formula & case & method & remark & result \\
\hline
cleavage of chlorine from surface-bound TiCl4, with TiCl3 and Cl both staying adsorbed, on Al3Ti(110) terminated by aluminum & - & optB88-vdW//rev-vdW-DF2 & this method puts whole depositions too far uphill & reaction energy (each species adsorbed separately) 0.40 eV \\
surface step CH3C(CH)CH2* + O* → CH3C(CH)CH* + OH* on the (110) face of molybdenum & - & optB88-vdW//rev-vdW-DF2 & not checked against measurements & reaction energy (each species adsorbed separately) 0.69 eV \\
surface reaction SiCl2I2(ads) → SiClI2(ads) + Cl(ads) on C49-TiSi2(021) with Si termination (lattice parameters a < c < b) & - & optB88-vdW//rev-vdW-DF2 & not checked against measurements; the surface itself rearranges; an adsorbate has partly split & reaction energy (each species adsorbed separately) -1.33 eV \\
Si0.5Ge0.5(100)-(2×1), with one H on each dimer atom & etch step (*Ge)2(*SiH)GeH + O(g) → (*Ge)2(*SiH)Ge• + OH(g) (O• taking H), 1.22 nm² cell & r2SCAN+rVV10 & not checked against measurements; one random arrangement of the alloy; other bonds change too & reaction energy (from the separated reactants to the separated products) -1.51 eV \\
clean Ru(0001) & reaction Ru(EtCp)2 → C14H17Ru* + H* (by C-H scission; Ru(EtCp)2 = bis(ethylcyclopentadienyl)ruthenium) at a full inhibitor layer of ethanethiol (bound by EtSH → C2H5S* + ½ H2; 6.3 per nm²), 1.57 nm² supercell & rev-vdW-DF2//r2SCAN+rVV10 & not checked against measurements & reaction energy (from the separated reactants to the adsorbed products) 1.95 eV \\
CH3CH(CH2)CH3 ligand loss from Al(CH3CH(CH2)CH3)F2* to give AlF2* and CH3CH(CH2)CH3* on aluminum-terminated γ-TiAl(110) & - & optB88-vdW//rev-vdW-DF2 & this method puts whole depositions too far uphill & reaction energy (each species adsorbed separately) 0.60 eV \\
elementary step *NiCl → *Ni + *Cl on the Si-terminated (111) surface of NiSi2 & - & RPBE//rev-vdW-DF2 & this method puts whole depositions too far uphill & reaction energy (each species adsorbed separately) -0.26 eV \\
clean Si(001)-2×1, with its top layer of Ge & reaction N (adatom) + Ge (top layer) → N (top layer) + Ge (adatom) (an adatom's exchange into the top layer), 2.36 nm² cell & RPBE//r2SCAN+rVV10 & not checked against measurements & reaction energy -0.82 eV; reaction energy (to the product, at the best site found) -0.97 eV \\